DFT results

indium gallium zinc oxide InGaZnO$_4$ (P2/m), vacancy–Si complex (V$_{\mathrm{O}}$–Si$_{\mathrm{Ga}}$), Ga and Zn ordered in rows, charge +1, C1 but nearly Cs symmetry by r2SCAN meta-GGA → mean distance from Si to 4 O neighbours (for the defect's Si) 1.645 Å, net spin moment 0 μB
cubic Y2O3 (Ia-3), Si on Y's site next to a vacancy of Y, charge -2, C1 symmetry by PBEsol at r²SCAN's lattice → mean distance from Si to 4 O neighbours (for the defect's Si) 1.691 Å